Computed values

According to DFT-PBEsol, the (110) SrCd2 surface [Imma] (film 8.5 angstroms in thickness) has a density of states N(E) averaged over approximately EF ± 0.2 eV of 0.738 states/eV per atom. According to HSE03+SOC, CaCuSb [P63/mmc] has a calculated electronic band gap of 0.00 eV. According to PET-OMat-S (machine-learned potential), a neutral In vacancy (next to 3 N and 1 P) in In2Al2NP3 [P3m1] (32-atom cell, from the pure elements) has a defect formation energy of 4.41 eV. At the SCAN+rVV10 level, the (101) ZrAu surface [P4/mmm] (film 9.8 angstroms in thickness) shows a work function of 4.33 eV. According to DFT-HSE06, the (11-20) LaYGa2Al2 surface [P-3m1] (film 6.4 angstroms in thickness) (remark: doubtful: it includes the strain energy of another functional's geometry) has a specific surface energy of 1.35 J/m^2. At the BEEF-vdW level, the point defect V_Pd[0] in Ti5Ru4Pd [P4/mmm] (40-atom simulation cell, with respect to the elemental phases) (remark: doubtful: it includes the strain energy of another functional's geometry) shows a defect formation energy of 1.61 eV. At the DFT-HSE06 level, a (100) slab of Au8Ag3 (~13 Å slab cut parallel to the {510} planes of the cubic parent structure) shows a work function of 4.72 eV. According to HISS+SOC, Cs3NaTe4 [Immm] has a calculated electronic band gap of 1.11 eV. According to PET-OMat-S (machine-learned potential), Sn5Ge3P8 [Cm] (remark: doubtful: it includes the strain energy of another functional's geometry) has a ΔHf of 0.05 eV/atom. According to RS-DDH, CsClF6 [R-3] has a calculated maximum bandgap in the neighbourhood of the Fermi energy of 6.965 eV and a calculated energy gap between occupied and unoccupied states of 6.965 eV. According to DFT-PBEsol, the point defect Ru_Pd in L12 PdCu3 [Pm-3m] (1/8 substitution) has a substitution energy E_sub of 1.79 eV. At the DFT-PBEsol level, the point defect Nb_Mo (14-fold site) in Mo3Cr [P4/mmm] (1/24 substitution) shows a substitution energy E_sub of -0.30 eV. According to PET-MAD-S 1.6+D3(BJ) (machine-learned potential), MoSeTe [Pnnm] (remark: without LO-TO splitting) has a highest phonon wavenumber at q = 0 (without LO–TO splitting) of 318 cm^-1. According to SevenNet-l3i5 (machine-learned potential), MgPb4Se5 [C2/m] has a compression modulus of 47 GPa. According to DFT-HSE06, Ba4P2S [I41/amd] has a calculated maximum bandgap in the neighbourhood of the Fermi energy of 1.775 eV and a calculated energy gap between occupied and unoccupied states of 1.775 eV. At the SevenNet-l3i5+D3(BJ) (machine-learned potential) level, Mg4ZnCdO6 [Pm] shows a compression modulus of 159 GPa.